{"formula": "LuSiB3O8", "sg": "P21/c", "xc": "r²SCAN", "volume [Å³/atom]": 9}
{"formula": "ZrPdBi", "sg": "F-43m", "xc": "r²SCAN", "volume [Å³/atom]": 23}
{"formula": "ThAuSn", "sg": "P63/mmc", "xc": "r²SCAN", "volume [Å³/atom]": 25}
{"formula": "AlC2N3Te", "sg": "Pmmn", "xc": "r2SCAN+D4", "volume [Å³/atom]": 19}
{"formula": "LaZnSbO", "sg": "P4/nmm", "xc": "HSE", "volume [Å³/atom]": 21}
{"formula": "Ba2HfTiO6", "sg": "P4mm", "xc": "r²SCAN", "volume [Å³/atom]": 14}
{"formula": "vacancy-ordered double perovskite Tl2ZrCl6", "xc": "vdW-DF-cx", "volume [Å³/atom]": 27}
{"formula": "Lu2FeN3", "sg": "Immm", "xc": "r²SCAN", "volume [Å³/atom]": 12}